Calculated properties

According to r2SCAN, BaCaAu [Pbca] has an electric field gradient V<sub>zz</sub> at Ba of -6.02 ×10²¹ V/m², an asymmetry parameter η of the Ba EFG tensor of 0.70, a magnitude of C<sub>Q</sub>(Ba) of 34.4 MHz, a highest-frequency Ba NQR line of 18.5 MHz, an electric field gradient V<sub>zz</sub> at Ca of 1.43 ×10²¹ V/m² and an asymmetry parameter η of the Ca EFG tensor of 0.25. According to r2SCAN, K<sub>3</sub>Gd(BO<sub>3</sub>)<sub>2</sub> [Pnnm] has a d<sub>NN</sub>(B–O) of 1.38 Å, a d<sub>NN</sub>(Gd–O) of 2.29 Å and a d<sub>NN</sub>(K–O) of 2.73 Å. According to r2SCAN+U, CaMn2O4 [Fddd] has a d<sub>NN</sub>(Mn–O) of 1.92 Å and a d<sub>NN</sub>(Ca–O) of 2.26 Å. At the r2SCAN+rVV10 level, Ga(NH<sub>3</sub>)F<sub>3</sub> [Aem2] shows a ρ of 3.40 g/cm³. At the r2SCAN level, Mg<sub>3</sub>MnNi<sub>2</sub> [Fd-3m] shows an incompressibility of 76 GPa. According to r2SCAN, Cs<sub>2</sub>AuIF<sub>8</sub> [Immm] has a rate of change of the band gap with pressure of -46.3 meV/GPa, a calculated band-gap deformation potential dE_g/d ln V of 0.94 eV, a calculated dE_g^dir/d ln V of 0.81 eV and a bulk modulus under hydrostatic loading of 20.2 GPa. At the r2SCAN level, Hf4ON [P21/c] shows a G-modulus of 117 GPa, an E-modulus of 291 GPa, a Poisson's ratio σ of 0.24, a ρ of 13.5 g/cm³, a bulk modulus under hydrostatic loading of 187 GPa and a universal anisotropy factor A<sub>U</sub> of 0.12. According to r2SCAN, SrPd<sub>4</sub>Cu<sub>2</sub>Ga [R-3m] has a real permittivity ε′ at 633 nm of -6.0 and an imaginary part of the dielectric function at 633 nm of 13. According to r2SCAN, FeB [I4<sub>1</sub>/amd] has an avg. Im ε<sub>inter</sub> for λ from 800 to 2500 nm of 36. According to r2SCAN, Ca2Ag3Al [P63/mmc] has an incompressibility of 63 GPa. According to r2SCAN+rVV10, RbUSe2F [P21/m] has an average QTAIM charge of Rb of 0.85 e, an average QTAIM charge of U of 2.15 e, an average QTAIM charge of Se of -1.13 e and an average QTAIM charge of F of -0.75 e. At the r2SCAN level, HfAg4Zn5 [P4/mmm] shows an intraband plasma frequency of 6.37 eV, a root-mean-square Fermi velocity of 8.59 ×10⁵ m/s, a ρ<sub>0</sub> × λ of 11.1 ×10⁻¹⁶ Ω m², a plasma frequency along the direction where it is lowest of 5.41 eV, a plasma frequency along the direction where it is highest of 6.81 eV and a best-axis ρλ of 9.57 ×10⁻¹⁶ Ω m².